Calculated properties

crystal  space group  case  method  remark  surface energy [J/m^2]
Al2ScP3 (11-20) surface  P-6m2  5.4 Å film  PET-MAD-S 1.6 (machine-learned potential)  -  1.1
BiLiMg (110) surface  F-43m  4.6 Å film  PBE+D3(BJ)  doubtful: it includes the strain energy of another functional's geometry  0.5
TaGaC2 (11-20) surface  R3m  8.6 Å film  DFT (PBEsol)  doubtful: it includes the strain energy of another functional's geometry  2.1
B1 ZrN (001) surface  -  18.2 Å film  DFT (PBEsol)  -  1.6
Al3B2P5  Imm2  (100) surface, 3.6 Å film  PET-OMAD-S (machine-learned potential)  -  0.8
α-CTa2  P-3m1  (11-20) surface, 6.2 Å film  PET-OMAD-S (machine-learned potential)  -  3.6
NbHfCN (11-20) surface  R3m  4.8 Å film  r2SCAN meta-GGA  doubtful: it includes the strain energy of another functional's geometry  3.2
Sn2AuPd2 (11-20) surface  P3m1  4.4 Å film  PET-MAD-S 1.6 (machine-learned potential)  -  0.8
ordered TaW0.5Mo1.5 (010) surface  Amm2  6.9 Å film  DFT (PBE)  -  2.8
NbN  I41md  (110) surface, 5.1 Å film  PET-OMat-S (machine-learned potential)  -  2.5
BiInIr (110) surface  F-43m  11.4 Å film  DFT (PBEsol)  doubtful: it includes the strain energy of another functional's geometry  0.9
CoNi2Si6  Immm  (100) surface, 5.7 Å film  r2SCAN meta-GGA  doubtful: it includes the strain energy of another functional's geometry  1.7
MnS2  Pa-3  (001) surface, 5.5 Å film  MACE-MPA-0 (machine-learned potential)  -  0.7
Co2La2O3Se2 (100) surface  I4/mmm  6.0 Å film  PET-OMat-S (machine-learned potential)  not the ground state  0.9
ordered Zn0.5Cd0.5Se (11-20) surface  R3m  4.1 Å film  DFT (PBEsol)  -  0.3
BiTaO4  I41/amd  (110) surface, 8.0 Å film  CHGNet 0.3.0+D3(BJ) (machine-learned potential)  -  0.8